r2SCAN+rVV10 predicts that a surface W atom (bonded to H and 10 W, and to Cl of the adsorbate; level with the adsorbate-free surface's top heavy atom) beside reacted HfCp2Cl2 (split into C10H9ClHf (on W), H (on W) and Cl (on W)) on clean W(110) (coverage 0.88 per nm²) (remark: other products may be lower) has a d(W–H) of 1.98 Å, a smallest bond length d(W–W) of 2.68 Å, a length of the longest tungsten–tungsten bond of 3.25 Å and a tungsten–chlorine bond distance to the adsorbate of 2.52 Å.